Calculated properties

G0W0@ωB97X-D3(BJ)//ωB97X-D3(BJ) predicts that gaseous MoF2(OH) (name: difluoro(hydroxo)molybdenum) (remark: not checked against measurements) has a binding energy of occupied level 13 (counted from the highest, with levels of like energy grouped) of 31.3 eV and a binding energy of occupied level 14 (counted from the highest, with levels of like energy grouped) of 35.6 eV. hybrid DFT (HSE06) gives La on Hf's site next to Y on Hf's site in HfSiO4 (I41/amd) (charge 0, spin 1, about C1 symmetry, nucleus: Y with 8 O at 2.19 to 2.60 Å, part of the defect, 5.77 Å from the atom with the most spin) (remark: the defect's images may have set the spin's place) a net spin on the atom (in its Voronoi cell) of -0.004 electrons, a net s spin on the atom (in its PAW sphere) of -0.002 electrons, a net p spin on the atom (in its PAW sphere) of 0.001 electrons, a net d spin on the atom (in its PAW sphere) of -0.006 electrons and a net f spin on the atom (in its PAW sphere) of 0.002 electrons. HSE06 on r2SCAN geometries predicts that an O atom (bonded to 1 In, 1 Ga and 2 Zn; 2.98 Å from the defect) at an O vacancy holding one H (charge +1; as H on metal; the missing O was bonded to 2 Ga and 2 Zn; nearest metals Ga at 1.8 Å, Ga at 1.9 Å, Zn at 2.5 Å, Zn at 2.7 Å and Zn at 3.3 Å) in amorphous oxide with a metal composition of In:Ga:Zn = 1:1:4 (remark: such values missed their lab check; a learned potential made the glass; includes a lasting rearrangement of the glass) has a quadrupole coupling C_Q of ¹⁷O of 3.43 MHz. rev-vdW-DF2 predicts that the band of the bend of CH bonded to two C and Ru (the 6th highest in wavenumber of 6 such; 2 modes per cell) at the reacting site before the step C5H5* + H* → CpH (earlier: CpH dissociates at a bond to H) on Ru(0001) (clean) (1.0 nm² per periodic cell) (remark: such values missed their lab check in r2SCAN+rVV10) has a harmonic wavenumber (intensity-weighted mean) of 726 cm-1. PBEsol on HSE06 geometries gives N on O's site next to a vacancy of Al in θ-Al2O3 (C2/m) (charge -2, spin 1, on the Al site with 4 O at a mean 1.77 Å and the O site with 3 Al at a mean 1.83 Å, about Cs symmetry, nucleus: Al with 6 O at 1.81 to 2.08 Å, part of the defect, 6.33 Å from the atom with the most spin) a quadrupole coupling eQVzz/h of ²⁷Al of -11.4 MHz and a net spin on the atom (in its Voronoi cell) of 0.000 electrons. B3LYP-D4/C-PCM with no outer waters gives the neutral complex [Pt(C3H4N2)(OH)4(H2O)] in water (octahedral, singlet, ligand bound by 1 ring N, protonated at ring N; ligand, in any protonation state: pyrazole) a O-H bond length of the most positive H of 0.975 Å, a zero-point energy of 401.5 kJ/mol and a coordination number of Pt of 6. rev-vdW-DF2//r2SCAN+rVV10 gives the removal of one surface atom as NH3(g) on GaN(0001) with 75% of the surface Ga atoms terminated by OH and 25% by H2O, after adsorption of 3.8 HF/nm² (1.05 nm² slab cell) (remark: not checked against measurements; a rebuilt layer, which a real surface needn't reach; an upper bound; the polar slab has an unscreened field; the starting surface has a lower form) a removal energy (at the easiest site found, with any ligands taken from the surface) of 1.52 eV. HISS predicts that extra H atom at an interstitial site near the amorphous Y2O3/amorphous SiO2 interface (5.6 Å into amorphous Y2O3 from interface 2, bonded to 1 O + 1 Y at charge +1 and to 4 Y at charge -2) (remark: one site in one model; a metastable level in HSE06; the H stays a proton, with its electrons on the stack's own atoms; the same calculation in HSE06 missed its lab check) has a transition level above valence band of amorphous Y2O3 (+1/0) of 4.43 eV.